Calculated properties

When Au1 Nb2 Te4 (space group P3m1, trigonal) is calculated with r2SCAN+rVV10, the mean Bader charge on gold atoms is -0.17 e, the mean Bader charge on niobium atoms is 1.16 e and the mean Bader charge on tellurium atoms is -0.54 e.